Within DFT-HSE06, orthorhombic IrCd2Sn2 (Aea2) (superlattice with a 1 + 1 repeat) (remark: doubtful: it includes the strain energy of another functional's geometry) is found to have a ΔH_f of -0.02 eV atom⁻¹. tetragonal LiPdCu6 (P4/nmm) (superlattice with a 2 + 2 repeat) was studied in r2SCAN+SOC, where its ΔH_f equals -0.05 eV atom⁻¹.